Calculated properties

Formula  Symmetry  Case  Functional  Bulk modulus K [GPa]
In7P4As3  R3m, rhombohedral  -  PET-OMAD-S (machine-learned potential)  60
AlTa  P21/m, monoclinic  -  PBEsol  163
LaSc3S4  Pm-3m  -  HSE06  98
ordered Cd0.25Hg0.5Zn0.25Te0.5S0.5  Amm2, orthorhombic  -  MACE-MPA-0 (machine-learned potential)  40
KLi2VO4  I-42m  -  SevenNet-l3i5 (machine-learned potential)  51
CuAg2AsS4  I-4, tetragonal  -  PBEsol  72
HgCaF4  P4/nmm, tetragonal  2 + 2 superlattice  PET-MAD-S 1.6 (machine-learned potential)  93
Rh2Nb  P63/mmc, hexagonal  -  PBEsol  258